r2SCAN with independent particles and G0W0's gap, at 193 nm gives Rb2Si4O9 [P63/m] (gap: G0W0, wavelength: 193, thickness: 500) a refractive index at 193 nm (for photon energies below the direct gap) of 1.66 and a Δn at 193 nm (for hν < direct E_g) of 0.023.